ωB97M-V/C-PCM//B3LYP-D4 run on cleavage of the gallium-nitrogen (Ga-N) bond of the GaN model cluster Ga(OH)F(H2O)-NHGa(OH)2(H2O) by H2O2 in water, the O-O bond of H2O2 remaining whole, 3 additional explicit waters, etchant concentration 1 mol/L, via initial coordination of the entering group to the metal (remark: this method missed its lab check; the change with temperature is unreliable; the metal has fewer neighbors than in many solids, so may react far more easily than its film; the metal may hold too few waters; ωB97M-V's barriers on metals are below measured ones; forms with a further bridge, which can be much lower, were left out) finished: common logarithm of the transition-state theory (TST) rate per bond per second in 1 molar etchant at 80 °C = 3.0
DFT-r2SCAN run on amorphous Ga-Zn oxide (Ga:Zn = 1:1), O atom (bonded to 2 Ga and 1 Zn; 2.55 Å from the defect) at interstitial H (charge +1; as a hydroxyl; nearest metals Zn at 2.3 Å, Zn at 2.4 Å, Zn at 2.4 Å, Zn at 2.6 Å and Ga at 3.6 Å) (remark: such values missed their lab check; a learned potential made the glass) finished: ¹⁷O quadrupole coupling constant (C_Q) = 5.24 MHz, electric-field-gradient (EFG) asymmetry η = 0.82
ωB97M-V//r2SCAN+rVV10 run on (10-10)-oriented LaCl3 surface, reaction La(NH2)* + 2 Cl* → La vacancy + LaCl2(NH2)(g) at a top La atom (originally bonded to 8 Cl), lateral cell area of 1.96 nm² (remark: not checked against measurements) finished: desorption energy (E_des) of the etch product = 5.53 eV
DFT-r2SCAN run on Mo diffusion within the Σ5 symmetric tilt grain boundary with (210) boundary plane and [001] tilt axis in fcc Rh (remark: this method missed its lab check) finished: energy of the segregated solute minus that at its most stable site in bulk Rh = -0.06 eV
RPBE//rev-vdW-DF2 run on reaction HfCpCl3(g) + (CH3)3CNH2(g) → HfN(s) + CH3C(CH2)CH3(g) + 5/2 C2H2(g) + 3 HCl(g) (remark: this method missed its lab check, putting depositions too far uphill) finished: electronic energy change of the reaction, ΔE = 8.32 eV, free energy of reaction, ΔG_r, at 200 °C and a partial pressure of 1 bar for each gas = 4.49 eV, free energy of reaction, ΔG_r, at 300 °C and a partial pressure of 1 bar for each gas = 3.82 eV, free energy of reaction, ΔG_r, at 400 °C and a partial pressure of 1 bar for each gas = 3.15 eV
transition-state theory on HSE06-D3(BJ)//r2SCAN+rVV10 run on bare (001) surface of monoclinic ZrO2, etch step SF6(g) → F (on 2 Zr) + SF5 (on 1 O and 1 Zr) (SF6 breaking its S-F bond), lateral cell area of 1.07 nm² (remark: not checked against measurements; a lower path may exist; the surface is metastable, as it has a lower form) finished: log10 r (r in s⁻¹ per free site) from the gas phase at 1 Torr, 25 °C = -16.9, log10 r (r in s⁻¹ per free site) from the gas phase at 1 Torr, 250 °C = -8.1, log10 r (r in s⁻¹ per free site) from the gas phase at 1 Torr, 600 °C = -3.1, log10 of the first-order rate constant in s⁻¹ for reaction of the adsorbed reactant at 25 °C = -11.4, log10 of the first-order rate constant in s⁻¹ for reaction of the adsorbed reactant at 250 °C = -0.5, log10 of the first-order rate constant in s⁻¹ for reaction of the adsorbed reactant at 600 °C = 5.3
r2SCAN+rVV10//rev-vdW-DF2 run on reaction Al(CH3)3* → Al(CH3)2* + CH3* on Al-terminated RuAl(100) precovered with 2.5 (EtCp) per nm², simulation cell of 1.61 nm² in the surface plane (remark: the same calculation in rev-vdW-DF2 missed its lab check on clean surfaces' barriers; the layer rearranges into a higher form than its reference, and a lower one may exist; an adsorbed state may be short-lived; the barrier may be far too high, as the path may not begin at the reactant's lowest pose; the saddle has no imaginary mode on a rigid slab; the search may have missed a lower arrangement of the layer) finished: reverse barrier referenced to the products adsorbed separately = 0.15 eV
r2SCAN with HSE06 band edges run on luzonite Ga3AlAs4, point defect Sb(Al), ordered phase of the alloy finished: maximum stable charge state, q_max = 2 e, lowest stable net charge = 0.00 e
ωB97M-V/SMD//B3LYP-D4 run on reaction of H2O2 with In(OH)2(H2O)–OIn(OH)2(H2O) (model compound for In2O3) in water that cleaves the In–O linkage but not the reagent's O–O bond, 3 additional explicit waters, etchant concentration 1 mol/L, via initial coordination of the entering group to the metal (remark: this method missed its lab check; includes the metal's uptake of water; the metal may hold too few waters; forms with a further bridge, which can be much lower, were left out) finished: electronic energy of the pre-reaction complex with respect to the separated reactants = -116.8 kJ/mol, relative electronic energy of TS1 (In–O formation and H transfer, separated reactants set to zero) = -90.1 kJ/mol, ΔE_el of the intermediate vs. separated reactants (scissile bond intact, new non-aqua ligand on the metal) = -118.2 kJ/mol, second-step (In–O bond scission) transition-state electronic energy relative to the reactants at infinite separation = -87.8 kJ/mol, product complex (PC) electronic energy relative to infinitely separated reactants = -87.4 kJ/mol
ωB97M-V//ωB97X-D3(BJ) run on gas-phase dissociation YCl2(NEt2)⁻ (rearranged) → YCl(NEt2)⁻ (rearranged) + Cl (remark: not checked against measurements) finished: ΔE_diss(0 K) = 5.34 eV
DFT-HSE06 run on wurtzite gallium mononitride, Al(Ga)-Li(Ga) complex, μ_tot(q = 0) = 2 μB, μ_tot(q = -1) = 1 μB (remark: from an extrapolated curve; such values missed their lab check) finished: relaxation energy in charge state 0, from the equilibrium geometry of charge state -1 = 0.49 eV, Huang-Rhys parameter for charge state 0, from the relaxed geometry of charge state -1 = 12
ωB97M-V/SMD//B3LYP-D4 with no outer waters run on [Cr(C2O4)2(H2O)2]⁻ anion in water, octahedral, quartet, ligand bound by 4 carboxyl O; ligand, in any protonation state: oxalate (remark: a structure keeps a stray imaginary mode) finished: HOMO level = -9.900 eV, LUMO eigenvalue (state may have diffuse character) = 0.654 eV, continuum solvation free energy ΔG_solv = -399.9 kJ/mol, dipole moment μ about the centre of mass = 20.32 D